First-principles data

Crystal, Case, Method, Remark, Segregation energy from a substitutional site in bulk Al3Sc (negative if bound) (most stable site) [eV]
Cu substituting for Al at the Al3Sc(111)/Ti-terminated TiN(111) coincidence interface, "one solute per 0.87 nm² of interface, lattice-matched at 1:4 surface cells with a 0° twist, mismatch strain of -3.4% and -3.4% taken up by TiN", RPBE, "not checked against measurements; an idealized interface, with no sites tried inside the TiN", 0.21